{"formula": "reaction of adsorbed CH with adsorbed O to form adsorbed OH and adsorbed C on Ir(111)", "xc": "r2SCAN+rVV10//rev-vdW-DF2", "remark": "not checked against measurements", "reaction energy at infinite separation of the adsorbed species [eV]": 0.66}
{"formula": "Ni(PF3)3/NiAl(110) adsorption system (Al/Ni-terminated, 4.9 Al(CH3)/nm² preadsorbed)", "case": "lateral cell area: 1.64 nm²", "xc": "rev-vdW-DF2", "nearest-neighbour Ni_ads–Al_surf distance [Å]": 2.57, "shortest bond from adsorbate Ni to surface Ni [Å]": 2.68, "r_max(Ni–P), adsorbate-internal bonds [Å]": 2.10, "r_max(F–P), adsorbate-internal bonds [Å]": 1.61}
{"formula": "N interstitial at the Σ3 (112)[1-10] symmetric tilt grain boundary in CsCl-type IrAl", "case": "most energetically favourable site, 1 impurity atom per 0.88 nm²", "xc": "r²SCAN", "closest N-Al separation at the solute atom [Å]": 1.90, "closest N-Ir separation at the solute atom [Å]": 2.05, "q_Bader of the N solute [e]": -1.99, "N solute Voronoi volume [Å³]": 8.7}
{"formula": "Mo(110) (clean surface)", "case": "O atom (in ClMoO2; bonded to Mo, and to 3 Mo of the surface; one of 2 alike) of reacted MoO2Cl2 (split into ClMo (on Mo), 2 × O (on Mo) and Cl (on Mo)), areal coverage of 0.89 per square nanometer", "xc": "r2SCAN ΔSCF on r2SCAN+rVV10 geometries", "remark": "its lab check passed, but had no case like this; other products may be lower", "O 1s core-level binding energy (CLBE, Fermi-level reference, aligned to one measured peak) [eV]": 530.48}